Computed values

Q: What does HSE06 give for the (100) surface of Ca2PtO4 (Pbam) (5.7 Å film)?
A: The electron affinity is 3.50 eV.

Task: estimate the r²SCAN+rVV10 result for a nanosheet of ordered GeS₀.₂₅Se₀.₅Te₀.₂₅ (Pm) (1L).
Answer: electron affinity 3.29 eV

Q: What does r2SCAN give for the (010) Cs₂Sb surface (Pnma) (9.5-Å-thick slab) (remark: doubtful: the result may have an error that comes from the set-up or the analysis)?
A: The electron affinity is 1.59 eV.

Task: estimate the HISS result for the (100) surface of In2Ga3As2Sb3 (Imm2) (4.3 Å film).
Answer: electron affinity 3.91 eV

Q: What does r²SCAN+rVV10 give for a substitutional oxygen impurity at the fluorine site (site 6 of 6) in a sheet of V₂CuF₁₂ (8.33% O doping) (remark: doubtful)?
A: The electron affinity is 7.74 eV.

Q: What does HSE12 give for the (112̄0) ordered Rb₀.₅K₀.₅ZnP surface (P3̄m1) (10.1-Å-thick slab)?
A: The electron affinity is 2.07 eV.

Q: What does TASK give for the (112̄0) RhKSe₂ surface (R3̄m) (9.6-Å-thick slab)?
A: The electron affinity is 2.85 eV.

Task: estimate the LDA result for the (112̄0) RhNbBaO₆ surface (P312) (10.5-Å-thick slab).
Answer: electron affinity 5.86 eV

Q: What does PBEsol give for the (001) surface of Mg2SiO4 (Fddd) (13.5 Å film)?
A: The electron affinity is 3.41 eV.

Q: What does PBEsol give for the (001) wolframite TaInO₄ surface (5.2-Å-thick slab)?
A: The electron affinity is 4.15 eV.

Task: estimate the TASK result for the (11-20) surface of CdInPS (R3m) (4.1 Å film).
Answer: electron affinity 2.71 eV

Q: What does PBEsol give for the (100) BiKO₂ surface (C2/c) (9.6-Å-thick slab)?
A: The electron affinity is 3.28 eV.

Task: estimate the LAK result for the (110) surface of Li2CaI4 (C2/m) (4.3 Å film).
Answer: electron affinity 2.63 eV

Q: What does HSE06+D3 give for a nanosheet of Pt₂HfS₆ (R3̄) (2L)?
A: The electron affinity is 4.41 eV.

Q: What does r2SCAN give for the (100) MnMg₄STe₄ surface (I4̄) (14.7-Å-thick slab)?
A: The electron affinity is 3.93 eV.

Task: estimate the HLE16 result for the (001) Ti₂FeO₅ surface (Cmcm) (15.0-Å-thick slab).
Answer: electron affinity 5.48 eV

Task: estimate the HSE06 result for the (110) surface of CaZnP (C2/m) (7.4 Å film).
Answer: electron affinity 3.62 eV

Q: What does mBEEF give for the (100) Sc₂Te₃ surface (Fddd) (8.1-Å-thick slab)?
A: The electron affinity is 4.50 eV.

Q: What does PBEsol give for the (112̄0) ordered CdS₀.₅Te₀.₅ surface (R3m) (8.7-Å-thick slab)?
A: The electron affinity is 4.11 eV.

Task: estimate the HSE12 result for the (100) Cd₄PbTe₅ surface (Imm2) (6.9-Å-thick slab).
Answer: electron affinity 3.42 eV

Q: What does r2SCAN give for the (010) Bi₃AsSe₃ surface (P2₁/m) (6.3-Å-thick slab)?
A: The electron affinity is 4.70 eV.

Q: What does r²SCAN+D3(BJ) give for the (110) NbScO₄ surface (C2/c) (9.0-Å-thick slab)?
A: The electron affinity is 2.74 eV.

Q: What does r2SCAN give for the (101̄1) Zn₂MgN₂ surface (P3̄m1) (5.1-Å-thick slab)?
A: The electron affinity is 3.26 eV.

Task: estimate the TASK result for a (101) slab of anatase (TiO₂) (14.0-Å-thick slab).
Answer: electron affinity 4.43 eV
Measurements on TiO2 (anatase, I41/amd) find an electron affinity of 4.1 eV (conduction band minimum relative to vacuum).